Simulation summary

CoCu3 (Pm-3m), (111) surface, 6.1 Å film
functional: DFT-PBEsol
surface energy σ: 1.81 J/m²

corundum-type In2O3 (R-3c), (0001) surface, 7.4 Å film
functional: DFT-PBEsol
surface energy σ: 1.17 J/m²

Ni3Sn4 (C2/m), (110) surface, 7.7 Å film
functional: optB88-vdW
remark: doubtful: it includes the strain energy of another functional's geometry
surface energy σ: 1.20 J/m²

GaInNSb (P3m1), (11-20) face, 7.8 Å film
functional: MACE-MPA-0 (machine-learned potential)
surface energy σ: 0.23 J/m²

ordered Ta₀.₅Nb₀.₅Ga₃ (Cmme), (110) face, 9.2 Å film
functional: DFT-PBE
surface energy σ: 1.21 J/m²

GaIn₂PAs₂ (Cm), (010) face, 6.2 Å film
functional: revTPSS
remark: doubtful: it includes the strain energy of another functional's geometry
surface energy σ: 0.57 J/m²

rock-salt TiN (Fm-3m), (110) surface, 8.9 Å film
functional: MEAM (force field)
surface energy σ: 3.25 J/m²

Sn₅Li₂ (P4/mbm), (100) face, 15.3 Å film
functional: DFT-PBE
surface energy σ: 0.52 J/m²

fluorite CdF2 (Fm-3m), (110) surface, 3.9 Å film
functional: DFT-PBEsol
remark: doubtful: it includes the strain energy of another functional's geometry
surface energy σ: 0.49 J/m²

Mn2ZnAl (P4/mmm), (110) surface, 3.8 Å film
functional: DFT-PBE
remark: doubtful: it includes the strain energy of another functional's geometry
surface energy σ: 1.94 J/m²

InGa3P4 (Cm), (010) surface, 9.8 Å film
functional: PBE+D3(BJ)
remark: doubtful: it includes the strain energy of another functional's geometry
surface energy σ: 0.93 J/m²

PbPd₂Lu₂ (P4/mbm), (100) face, 3.8 Å film
functional: DFT (r2SCAN)
surface energy σ: 1.29 J/m²

Heusler Pd₂LiGe, (110) face, 8.5 Å film
functional: DFT-PBE
remark: doubtful: it includes the strain energy of another functional's geometry
surface energy σ: 0.91 J/m²

OsPtO4 (Cmmm), (010) surface, 6.4 Å film
functional: MACE-MPA-0 (machine-learned potential)
surface energy σ: 0.69 J/m²

HFeSe2 (Pnnm), (010) surface, 5.9 Å film
functional: DFT (LDA)
remark: doubtful: it includes the strain energy of another functional's geometry
surface energy σ: 0.85 J/m²

Hg₂PBr (R3m), (11-20) face, 4.3 Å film
functional: DFT (LDA)
surface energy σ: 0.25 J/m²

B20 CrSi, (001) face, 4.5 Å film
functional: PET-OMat-S (machine-learned potential)
surface energy σ: 1.80 J/m²

NiPtCoRu (P4mm), (110) face, 5.6 Å film
functional: DFT (r2SCAN)
remark: doubtful: it includes the strain energy of another functional's geometry
surface energy σ: 2.44 J/m²

GeSi₃C (Cm), (010) face, 7.1 Å film
functional: DFT-PBE
remark: doubtful: it includes the strain energy of another functional's geometry
surface energy σ: 1.27 J/m²

CuMg (P4mm), (110) face, 8.8 Å film
functional: DFT (r2SCAN)
remark: doubtful: it includes the strain energy of another functional's geometry
surface energy σ: 1.04 J/m²

Ru2GaAl (P4/mmm), (110) surface, 8.4 Å film
functional: PET-OMAD-S (machine-learned potential)
surface energy σ: 2.04 J/m²

ordered PbS₀.₇₅Te₀.₂₅ (C2/m), (100) face, 14.2 Å film
functional: MACE-MPA-0 (machine-learned potential)
surface energy σ: 0.24 J/m²

Pt₃Cs₂S₂Se₂ (Fmm2), (110) face, 11.2 Å film
functional: DFT-PBE
remark: doubtful: it includes the strain energy of another functional's geometry
surface energy σ: 0.72 J/m²

PdWSi (Pnma), (010) face, 5.5 Å film
functional: DFT-PBE
surface energy σ: 2.00 J/m²

zinc-blende GaP, (110) face, 15.4 Å film
functional: PET-OMAD-S (machine-learned potential)
surface energy σ: 0.88 J/m²
lab value: surface energy = 1.9 J/m² (zinc-blende, (110) face)

TaC (F-43m), (110) face, 13.6 Å film
functional: r2SCAN+rVV10
remark: doubtful: it includes the strain energy of another functional's geometry
surface energy σ: 2.63 J/m²
lab value: TaC (phase not stated): mean surface energy = 1.29 J/m² (1373 K)

CaLi₂GeO₄ (I-42m), (100) face, 12.8 Å film
functional: rigid-ion Morse (force field)
surface energy σ: 1.17 J/m²

ε-FeSi-type NiSi, (001) face, 8.9 Å film
functional: r2SCAN+rVV10
remark: doubtful: it includes the strain energy of another functional's geometry
surface energy σ: 1.21 J/m²

NiCo₂Si₆ (Immm), (100) face, 5.6 Å film
functional: MACE-MPA-0 (machine-learned potential)
surface energy σ: 1.48 J/m²

SrZn2Sb2 (P-3m1), (11-20) surface, 9.1 Å film
functional: PET-OMat-S (machine-learned potential)
surface energy σ: 0.37 J/m²

monoclinic Ga2S3 (Cc), (010) surface, 6.4 Å film
functional: DFT-PBEsol
surface energy σ: 0.43 J/m²

4H-ZnS, (11-20) face, 7.7 Å film
functional: MACE-MPA-0 (machine-learned potential)
surface energy σ: 0.41 J/m²